Calculated properties

According to PBEsol + Boltzmann transport with a constant mean free path, HgTl (Pm3̄m, cubic) (r²SCAN geometry) (remark: the same calculation in r2SCAN missed its lab check) has an apparent carrier concentration from the magnitude of the mean Hall coefficient at 295 K of 2.28 ×10²² cm⁻³ and a Hall mobility at 295 K normalized to a 1 nm mean free path of 3.04 cm²/Vs. At the HSE06 + Boltzmann transport with a constant mean free path level, NaPd₃O₄ (Pm3̄n, cubic) (r²SCAN geometry) (remark: the same calculation in r2SCAN missed its lab check) shows an apparent carrier concentration from the magnitude of the mean Hall coefficient at 295 K of 6.28 ×10²² cm⁻³ and a Hall mobility at 295 K normalized to a 1 nm mean free path of 0.446 cm²/Vs. According to LAK + Boltzmann transport with a constant mean free path, TiSb₂ (I4/mcm, tetragonal) (r²SCAN geometry) (remark: the same calculation in r2SCAN missed its lab check) has an apparent carrier concentration from the magnitude of the mean Hall coefficient at 295 K of 0.165 ×10²² cm⁻³ and a Hall mobility at 295 K normalized to a 1 nm mean free path of 5.32 cm²/Vs. At the r2SCAN + Boltzmann transport with a constant mean free path level, Zr₂PbC (P6₃/mmc, hexagonal) (r²SCAN geometry) (remark: this method missed its lab check; so anisotropic that a polycrystal's value can lie far from the mean) shows an apparent carrier concentration from the magnitude of the mean Hall coefficient at 295 K of 2.28 ×10²² cm⁻³ and a Hall mobility at 295 K normalized to a 1 nm mean free path of 1.96 cm²/Vs. According to HSE06 + Boltzmann transport with a constant mean free path, Sr₂N (R3̄m, rhombohedral) (r²SCAN geometry) (remark: the same calculation in r2SCAN missed its lab check; without dispersion, so weakly bound layers or chains may lie too far apart; so anisotropic that a polycrystal's value can lie far from the mean) has an apparent carrier concentration from the magnitude of the mean Hall coefficient at 295 K of 1.60 ×10²² cm⁻³ and a Hall mobility at 295 K normalized to a 1 nm mean free path of 1.04 cm²/Vs. At the r2SCAN + Boltzmann transport with a constant mean free path level, KCu4S3 (P4/mmm) (r2SCAN structure) (remark: this method missed its lab check; so anisotropic that a polycrystal's value can lie far from the mean) shows an apparent carrier concentration from the magnitude of the mean Hall coefficient at 295 K of 0.621 ×10²² cm⁻³ and a Hall mobility at 295 K normalized to a 1 nm mean free path of 3.41 cm²/Vs. At the PBEsol + Boltzmann transport with a constant mean free path level, LaOs₂Si₂ (I4/mmm, tetragonal) (r²SCAN geometry) (remark: the same calculation in r2SCAN missed its lab check; so anisotropic that a polycrystal's value can lie far from the mean) shows an apparent carrier concentration from the magnitude of the mean Hall coefficient at 295 K of 1.94 ×10²² cm⁻³ and a Hall mobility at 295 K normalized to a 1 nm mean free path of 2.11 cm²/Vs. According to LAK + Boltzmann transport with a constant mean free path, LaMgGa (P6̄2m, hexagonal) (r²SCAN geometry) (remark: the same calculation in r2SCAN missed its lab check; so anisotropic that a polycrystal's value can lie far from the mean) has an apparent carrier concentration from the magnitude of the mean Hall coefficient at 295 K of 0.227 ×10²² cm⁻³ and a Hall mobility at 295 K normalized to a 1 nm mean free path of 1.92 cm²/Vs. According to PBEsol + Boltzmann transport with a constant mean free path, CsCl-type MgAu (r²SCAN geometry) (remark: the same calculation in r2SCAN missed its lab check) has an apparent carrier concentration from the magnitude of the mean Hall coefficient at 295 K of 16.6 ×10²² cm⁻³ and a Hall mobility at 295 K normalized to a 1 nm mean free path of 0.430 cm²/Vs. According to LAK + Boltzmann transport with a constant mean free path, L10 TiGa (r²SCAN geometry) (remark: the same calculation in r2SCAN missed its lab check) has an apparent carrier concentration from the magnitude of the mean Hall coefficient at 295 K of 24.9 ×10²² cm⁻³ and a Hall mobility at 295 K normalized to a 1 nm mean free path of 0.252 cm²/Vs. At the HSE06 + Boltzmann transport with a constant mean free path level, monoclinic TaNi₃ (crystal structure from r²SCAN, cell edges a, b, c in order of increasing length) (remark: the same calculation in r2SCAN missed its lab check; the mean Hall coefficient's sign depends on the scattering that is assumed; so anisotropic that a polycrystal's value can lie far from the mean) shows an apparent carrier concentration from the magnitude of the mean Hall coefficient at 295 K of 20.2 ×10²² cm⁻³ and a Hall mobility at 295 K normalized to a 1 nm mean free path of 0.134 cm²/Vs. According to r2SCAN+SOC + Boltzmann transport with a constant mean free path, LiPtGa₂ (Fm3̄m, cubic) (r²SCAN geometry) (remark: the same calculation in r2SCAN missed its lab check) has an apparent carrier concentration from the magnitude of the mean Hall coefficient at 295 K of 2.59 ×10²² cm⁻³ and a Hall mobility at 295 K normalized to a 1 nm mean free path of 2.04 cm²/Vs. According to r2SCAN+SOC + Boltzmann transport with a constant mean free path, Ti₂InN (P6₃/mmc, hexagonal) (r²SCAN geometry) (remark: the same calculation in r2SCAN missed its lab check) has an apparent carrier concentration from the magnitude of the mean Hall coefficient at 295 K of 1.94 ×10²² cm⁻³ and a Hall mobility at 295 K normalized to a 1 nm mean free path of 1.89 cm²/Vs. At the PBEsol + Boltzmann transport with a constant mean free path level, K2Au3 (Immm) (r2SCAN structure, axes a < b < c) (remark: the same calculation in r2SCAN missed its lab check; so anisotropic that a polycrystal's value can lie far from the mean) shows an apparent carrier concentration from the magnitude of the mean Hall coefficient at 295 K of 1.79 ×10²² cm⁻³ and a Hall mobility at 295 K normalized to a 1 nm mean free path of 1.32 cm²/Vs. At the LAK + Boltzmann transport with a constant mean free path level, Ca₂Pt₂Cd (Immm, orthorhombic) (crystal structure from r²SCAN, cell edges a, b, c in order of increasing length) (remark: the same calculation in r2SCAN missed its lab check) shows an apparent carrier concentration from the magnitude of the mean Hall coefficient at 295 K of 4.28 ×10²² cm⁻³ and a Hall mobility at 295 K normalized to a 1 nm mean free path of 0.993 cm²/Vs. At the LAK + Boltzmann transport with a constant mean free path level, TiAl3-type NbGa₃ (r²SCAN geometry) (remark: the same calculation in r2SCAN missed its lab check) shows an apparent carrier concentration from the magnitude of the mean Hall coefficient at 295 K of 0.846 ×10²² cm⁻³ and a Hall mobility at 295 K normalized to a 1 nm mean free path of 1.30 cm²/Vs.